{"formula": "ordered Hf0.5Zr0.5O2", "sg": "Pc", "case": "silicon on the hafnium site paired with a vacancy on the hafnium sublattice, ordered alloy phase", "xc": "PBE0", "remark": "the host may rearrange around Si_Hf–v_Hf(-1); the host may rearrange around v_Hf(-1); v_Hf can rearrange into a lower defect", "complex binding energy for (Si(Hf)–V(Hf))^{-} from Si(Hf)^{0} + V(Hf)^{-} (isolated defects minus complex) [eV]": 1.07}
{"formula": "Si (silicon)", "case": "substitutional indium atom paired with a substitutional platinum atom", "xc": "DFT-r2SCAN", "complex binding energy for (In(Si)–Pt(Si))^{0} from In(Si)^{-} + Pt(Si)^{+} (isolated defects minus complex) [eV]": 0.88, "complex binding energy for (In(Si)–Pt(Si))^{-} from In(Si)^{-} + Pt(Si)^{0} (isolated defects minus complex) [eV]": 0.57}
{"formula": "monoclinic zirconia", "case": "carbon on the oxygen site paired with niobium on the zirconium site", "xc": "DFT-r2SCAN", "complex binding energy for (C(O)–Nb(Zr))^{3+} from C(O)^{2+} + Nb(Zr)^{+} (isolated defects minus complex) [eV]": 0.30, "complex binding energy for (C(O)–Nb(Zr))^{-} from C(O)^{2-} + Nb(Zr)^{+} (isolated defects minus complex) [eV]": 1.35, "complex binding energy for (C(O)–Nb(Zr))^{2-} from C(O)^{2-} + Nb(Zr)^{0} (isolated defects minus complex) [eV]": 0.45}
{"formula": "β-gallium oxide", "case": "sulfur on the oxygen site paired with sulfur on the oxygen site", "xc": "DFT-HSE06", "complex binding energy for Fermi level in the middle of the gap (isolated defects minus complex) [eV]": 0.00, "complex binding energy for Fermi level at the conduction band minimum (isolated defects minus complex) [eV]": -0.04, "complex binding energy for neutral pair from neutral constituents (isolated defects minus complex) [eV]": -0.04}